DFT results

Compound  Symmetry  System  Method  Ionization potential (IP) [eV]
Cu2InGaTe4  I-4  (101) surface, terminated by Cu over Te, from the bulk band edges  r2SCAN+rVV10  4.78